Formula	Space group	System	Method	Total net spin on boron atoms [electrons]	Total net spin on nitrogen atoms [electrons]	Total net spin on oxygen atoms [electrons]
h-BN	P63/mmc	complex formed by a B vacancy and O on the N site (V_B–O_N), q = 0, S = 1, approximately C2v symmetry, experimental lattice	HSE06	0.04	1.92	0.04